| compound | space group | system | method | remark | result |
|---|---|---|---|---|---|
| hexagonal TaB2 | P6/mmm | Ag substituting for Ta | r2SCAN | not checked against measurements; the ideal crystal is unstable in this method | solution energy (against bulk Ag and bulk Ta) 4.08 eV |
| orthorhombic Mo2C | Pbcn | F in an interstitial position, preferred site, F chemical potential from F2(g) | PBEsol on rescaled r2SCAN geometries | not checked against measurements | solution energy (without zero-point energy) 0.83 eV; solution energy (with zero-point energy from r2SCAN) 0.86 eV |
| Au atom dissolved interstitially in amorphous HfO2 | - | charge q = +2, E_F − E_VBM = E_g/2, mean of the per-cell minimum-energy sites | PBEsol on r2SCAN geometries | not checked against measurements; a learned potential made the glass; the glass settled further in some cells; this method may prefer other sites | solution energy (against bulk Au) 3.67 eV; solution energy (against a free Au atom) -0.06 eV |
| hexagonal HfB2 | P6/mmm | oxygen trapped by the hafnium vacancy, O coordinated by 1 B, vacancy formation energy included, O from H2O releasing H2, removed Hf referenced to elemental Hf | PBEsol on rescaled r2SCAN geometries | not checked against measurements | solution energy (without zero-point energy) 7.69 eV; solution energy (with zero-point energy from r2SCAN) 7.49 eV |
| Ti3SiC2 | P63/mmc | In on Ti's site, the lowest of the inequivalent sites | RPBE on r2SCAN geometries | not checked against measurements | solution energy (against bulk In and bulk Ti) 4.44 eV |
| Ta2AlC | P63/mmc | Mn on Al's site | PBEsol on r2SCAN geometries | not checked against measurements | solution energy (against bulk Mn and bulk Al) 1.31 eV |
| cubic VC | Fm-3m | O in an interstitial position, ground-state site, kick-out geometry with O on the C site, O neighbors: 6 V and 1 C, matrix C shifted off-lattice, O source gas: O2 | r2SCAN+rVV10 on rescaled r2SCAN geometries | not checked against measurements; run without spin, though r2SCAN would give the crystal moments | solution energy (without zero-point energy) 0.18 eV; solution energy (with zero-point energy from r2SCAN) 0.20 eV |
| extra gold atom in organosilicate glass (SiCOH) in which every Si bears one methyl group | - | for q = 0, averaged over cells with only the lowest-energy site of each counted | DD-PBE0 on r2SCAN geometries | not checked against measurements; the glass is a bond-switching model | solution energy (against a free Au atom) 0.38 eV |